First-principles data

Y₂C₃N₆ [#12] | HSE06 | calculated band gap: 3.60 eV
LaSc₂Ga₃ [#123], under biaxial strain of -1.6% in the (001) plane | r2SCAN+D3(BJ)-ATM | calculated band gap: 0.00 eV
Ba₂AgSbO₆ [#87] | HSE06 | calculated band gap: 2.06 eV
CSn₃ [#156] | LDA | calculated band gap: 0.00 eV